β-Ga2O3 (C2/m), Hf on Ga's site next to Li on Ga's site, in its lowest form at each charge / r2SCAN (remark: not checked against measurements) / trace of the relaxation volume tensor for q = -1, EF at the VBM: 10.1 Å3 / relaxation volume at charge -1, Fermi level at the bottom of the conduction band: 2.9 Å3 / change in formation energy per unit tensile biaxial strain in the (001) plane for charge state -1 with the Fermi level at the valence band maximum: -140 meV/% / strain sensitivity of the charged-state formation energy at the VBM, q = -1, uniaxial tensile stress along [100], signed per unit tensile strain: -39 meV/%
substitutional Mn on the Ru sublattice at the Σ7 (321)/[-111] STGB in CsCl-type RuAl, substituted for the most compressed Ru atom, one solute atom per 1.00 nm² of grain boundary / r2SCAN (remark: not checked against measurements) / E_seg relative to a substitutional site in bulk RuAl (negative if bound): -0.17 eV
InGaZnO4 (amorphous, low density, 5.24 g/cm³), O atom (neighbours Ga at 1.89 Å (which has 5 O), In at 2.16 Å (5 O), In at 2.26 Å (5 O), In at 2.26 Å (6 O)), defect-free, melt-quenched sample 6, broadened by 1 eV, energy scale aligned to the experimental peak of ZnO / LAK with a full core hole on r2SCAN geometries (remark: not checked against measurements; a learned potential made the glass) / O K-edge absorption cross section at the 1st of 2 peaks: 1.07 Mb / O K-edge absorption cross section at the 2nd of 2 peaks: 0.96 Mb
gas-phase reaction Mo(OH)3Cl + H2O → Mo(OH)4 + HCl / r2SCAN-D4//ωB97X-D3(BJ) (remark: the same calculation in ωB97M-V missed its lab check on transition metals' reaction enthalpies) / enthalpy change from reactants to products at 298 K: 72.0 kJ/mol
hydroxylated α-Al2O3(0001) with 15.3 bridging OH per nm², reaction O-Al(iBu)2* + H2O → O-Al(iBu)(OH)* + isobutane (co-reactant's ligand exchange; following O-H* + Al(iBu)3 → O-Al(iBu)2* + isobutane; the grafted Al is bonded to one O and one OH of the surface), 1.37 nm² supercell / transition-state theory on r2SCAN+rVV10 (remark: this method missed its lab check on barriers) / log10 of the rate constant (s⁻¹) for reaction from the adsorbed state at 300 °C: 5.9 / log10 of the rate constant (s⁻¹) for reaction from the adsorbed state at 400 °C: 6.8
otherwise H-covered Si(110), band of the Si-H stretch of SiH bonded to three Si (2 modes per cell) beside the reacting site before the step SiHCl3(g) → SiHCl2* + Cl* (at two bonded surface atoms (bare Ge and bare Ge)), 1.3 nm² cell / r2SCAN+rVV10 / mean length of the bonds involved in the stretch: 1.493 angstrom / Cartesian IFC between the bonded atoms in the bond direction: 15.9 eV/Å²
GaN(10-10), with one NH2 on each top Ga and one H on each top N, etch step *Ga + *NH2 + HF(g) → *Ga-F + NH3(g) (HF turning NH2 into NH3; once the site has reacted with 1 HF), 0.99 nm² cell / rev-vdW-DF2//r2SCAN+rVV10 (remark: not checked against measurements) / E_ads of the reactant (negative if bound): -0.66 eV / overall reaction energy (isolated reactants to isolated products): -0.50 eV / energy of the separated products relative to the separated reactants for the best site found: -0.93 eV / reaction energy from separated reactants to adsorbed products: -0.65 eV
HfO2(-111) (monoclinic, fluorinated surface, 18.3 F/nm²), ligand transfer F* + TiCl4 → Cl* + TiFCl3, which hands Cl to a top Hf atom (originally bonded to 5 F and 3 O; already with 2 Cl in place of as many F; already 2.8 Å from its original site), 1.31 nm² surface cell / HSE06-D3(BJ)//r2SCAN+rVV10 (remark: not checked against measurements; the starting surface has a lower form; the surface is metastable, as it has a lower form) / overall reaction energy, separated reactants to separated products: 0.18 eV / reaction energy from the separated reactants to the adsorbed products, before desorption: 0.33 eV / overall reaction energy for the lowest-energy surface structure found, separated reactants to separated products: -0.10 eV
α-cristobalite SiO2(101) with 4.9 single silanols per nm², band of the rock of CH3 bonded to Si (the highest in wavenumber of 3 such; 3 modes per cell) at the reacting site before the step O-SiMe3* + HfCl4 → O-HfCl3* + SiMe3Cl (earlier: SiMe3(NMe2) binds at O-H and loses NMe2 as HNMe2), 1.6 nm² cell / r2SCAN+rVV10 (remark: not checked against measurements) / IR intensity per cell with the field normal to the surface: 25 km/mol
In on Ni's site in amorphous Ni50Ta50, mean over sites / RPBE on r2SCAN geometries (remark: not checked against measurements; a learned potential made the glass; only 2 sites gave a value; sites were chosen for an easy hop of the host's atom) / vacancy binding energy, Eb, with a neighbouring Ni vacancy (positive if attractive): 0.29 eV
gas-phase protolysis Ti(N(CH3)2)2Cl2 + HI → Ti(N(CH3)2)Cl2I + HN(CH3)2 / ωB97X-D3(BJ) / r(Ti–I) for the bond formed in the first product: 2.55 angstrom / first-product Mayer bond order for the newly created Ti–I bond: 1.14 / Hirshfeld stockholder charge on the first product's titanium atom: 0.38 e / distance between the newly bonded H and N atoms in the second product: 1.01 angstrom / Mayer bond index for the H-N bond formed in the second product: 0.98
amorphous oxide with a metal composition of In:Ga:Zn = 1:1:4, O atom (bonded to 4 Zn at 1.93 to 1.99 Å), defect-free quenched configuration #6 / r2SCAN with semicore states (remark: such values missed their lab check; a learned potential made the glass) / ¹⁷O C_Q: 1.16 MHz